Calculated properties

compound & symmetry & method & S-wave velocity of the polycrystalline material [km/s] & θ_D^el [K] \\
\hline
Zn₂Ag₃CuSi₂Te₈ & C2, monoclinic & SevenNet-l3i5 (machine-learned potential) & 1.599 & 172.3 \\
ordered Cd₀.₈Zn₀.₂Se₀.₆S₀.₄ & C2, monoclinic & PET-OMat-S (machine-learned potential) & 1.925 & 214.4 \\
Ta₃Hf₂Sb₄ & Cm, monoclinic & PET-MAD-S 1.6 (machine-learned potential) & 2.089 & 247.6 \\
ordered GaP₀.₅Sb₀.₂₅As₀.₂₅ & Pm, monoclinic & hybrid DFT (HSE06) & 3.117 & 362.3 \\